Simulation summary

According to r2SCAN+rVV10//rev-vdW-DF2, the gas-to-solid reaction forming one RuAl₂(s) from RuCl₂(CO)₃(g) and 4 Al(CH₃)₃(g), with 2 Al(CH₃)₂Cl(g), 3 CO(g) and 8 CH₃(g) as by-products (remark: this method missed its lab check, putting depositions too far uphill) has an electronic reaction energy ΔE<sub>r</sub> of 10.65 eV, a Gibbs free energy change at 200 °C for gaseous reactants and products each at 1 bar of 4.75 eV, a Gibbs free energy change at 300 °C for gaseous reactants and products each at 1 bar of 3.69 eV and a Gibbs free energy change at 400 °C for gaseous reactants and products each at 1 bar of 2.65 eV. At the r2SCAN ΔSCF on r2SCAN+rVV10 geometries level, a C atom (in C8H23N4Zr; bonded to 3 H and N; one of 7 alike) of reacted Zr(NMe2)4 (split into C8H23N4Zr (on W) and H (on W)) on uncovered (110) face of tungsten (surface concentration Γ = 0.88 nm⁻²) (remark: its lab check passed, but had no case like this; other products may be lower) shows a C 1s binding energy (referenced to the Fermi level, calibrated to one measured line) of 285.47 eV. At the HSE level, the boron–vacancy complex (B<sub>Mg</sub>–Va<sub>Mg</sub>) in magnesia (Fm-3m, cubic) (most stable configuration of each charge state) (remark: not checked against measurements) shows a relaxation volume in charge state -1 with the Fermi level at the valence band maximum of 2.0 Å3, a ΔV<sub>rel</sub> (q = -1, E<sub>F</sub> = E<sub>C</sub>) of -8.3 Å3, a biaxial strain coefficient of the defect formation energy ((001) plane, tensile positive), lowest value over all orientations, charge state -1, Fermi energy at the valence-band edge of -51 meV/%, a max. slope of formation energy vs. (001) biaxial tensile strain across orientational variants of the defect, q = -1, E<sub>F</sub> = VBM of 17 meV/%, a dE_f/dε for uniaxial stress ∥ [110] (ε > 0 in tension, q = -1, E<sub>F</sub> = E<sub>VBM</sub>, min. over orientations) of -51 meV/% and a formation energy change per unit tensile strain under [110] uniaxial stress, highest value over orientations, q = -1, E<sub>F</sub> at the valence band maximum of 43 meV/%. According to ωB97M-V//PBE0-D3(BJ), the gas-phase reaction YCp2(SH) → YCp2 + SH (remark: not checked against measurements) has a bond dissociation energy at 298 K (as an enthalpy) of 423.3 kJ mol⁻¹, a ΔG<sub>r</sub> at 298 K and 1 bar of 380 kJ mol⁻¹, a ΔG<sub>r</sub> at 500 K and 1 bar of 349 kJ mol⁻¹ and a ΔG<sub>r</sub> at 700 K and 1 bar of 319 kJ mol⁻¹. At the ωB97M-V//ωB97X-D3(BJ) level, the electron-attachment-induced cleavage of vapor-phase SiFCl into neutral SiCl and the atomic fluorine anion (remark: not checked against measurements) shows a reaction threshold energy from thermochemistry at 0 K of 3.07 eV. At the r2SCAN-D4//ωB97X-D3(BJ) (ωB97X-V for some structures) level, the gas-phase addition of CH<sub>3</sub>OH to MoOF<sub>4</sub> to form Mo(CH<sub>3</sub>O)(OH)F<sub>4</sub> (remark: not checked against measurements) shows a ΔH‡ (298 K, singlet path, vs. separated reactants) of 51.8 kJ mol⁻¹. At the r2SCAN on r2SCAN+rVV10 geometries level, a C atom (in C2H5; bonded to 3 H and C) of reacted AlEt3 (split into C4H10Al (on O) and C2H5 (on Mo)) on Mo(110) surface with a 1/2 ML (2×1) oxygen overlayer in threefold sites (surface concentration Γ = 0.89 nm⁻²) (remark: other products may be lower) shows a Bader atomic charge q(C) in the electronic ground state of -0.04 e, a final-state partial charge on C from Bader analysis, including the charge of the core hole of -1.12 e and a number of electrons gained by the adsorbate on core-hole formation from Bader analysis, which overestimates the charge transfer of 0.46. According to RPBE, the gold–vacancy pair (Au<sub>Ir</sub>–Va<sub>Ir</sub>) in face-centered cubic iridium (most stable configuration on the diffusion path) (remark: the same calculation in PBEsol missed its lab check) has a lowest principal value of the force dipole tensor (positive when it dilates the crystal) of -5.7 eV, a P<sub>2</sub>, elastic dipole tensor eigenvalue with P<sub>1</sub> ≤ P<sub>2</sub> ≤ P<sub>3</sub> (positive for expansion) of -4.3 eV and a maximum eigenvalue of the elastic dipole tensor P<sub>ij</sub> (positive = expansive) of -3.7 eV. According to LAK on r2SCAN geometries, an O atom (bonded to 1 In and 3 Zn; 2.61 Å from the defect) at an O vacancy (charge +2; the missing O was bonded to 2 In and 1 Zn; nearest metals Zn at 2.1 Å, In at 2.4 Å, In at 2.4 Å, Zn at 3.0 Å and In at 3.3 Å) in amorphous In-Ga-Zn oxide (In:Ga:Zn = 5:1:6) (remark: such values missed their lab check; a learned potential made the glass; includes a lasting rearrangement of the glass) has a nuclear quadrupole coupling constant C_Q of ¹⁷O of 4.48 MHz. According to r2SCAN-D4//ωB97X-D3(BJ), the pre-reactive complex of MoOCl<sub>4</sub> and H<sub>2</sub>O in their gas-phase addition to form Mo(OH)<sub>2</sub>Cl<sub>4</sub> (spin multiplicity 1) (remark: not checked against measurements) has a relative enthalpy at 298 K (vs. separated reactants) of -54.0 kJ mol⁻¹. According to transition-state theory with Eckart tunneling on PBE0-D3(BJ)//ωB97X-D3(BJ), the gas-phase oxidative addition CuI + H2 → CuH2I (remark: the same calculation in ωB97M-V missed its lab check on rates; needs a change of spin, so may be far slower; may be far slower at low pressure; a path in another spin may be far faster) has a log10(k<sub>∞</sub>/cm³ molecule⁻¹ s⁻¹) at 100 °C on the triplet surface of -51.0, a log10(k<sub>∞</sub>/cm³ molecule⁻¹ s⁻¹) at 200 °C on the triplet surface of -42.4, a log10(k<sub>∞</sub>/cm³ molecule⁻¹ s⁻¹) at 300 °C on the triplet surface of -36.7 and a log10(k<sub>∞</sub>/cm³ molecule⁻¹ s⁻¹) at 400 °C on the triplet surface of -32.7. At the r2SCAN on HSE06 geometries level, oxygen substituting for phosphorus (O<sub>P</sub>) in zinc-blende indium(III) phosphide (F-43m, cubic) (charge 0, spin 1/2, about Td symmetry, nucleus: P with 4 In at 2.55 to 2.58 Å, 4.09 Å from the atom with the most spin, mean of 12 alike) (remark: the isotropic part lacks core polarization) shows an A<sub>iso</sub>(³¹P) of 51.8 MHz and a b(³¹P) (A∥ = a + 2b) of 6.05 MHz.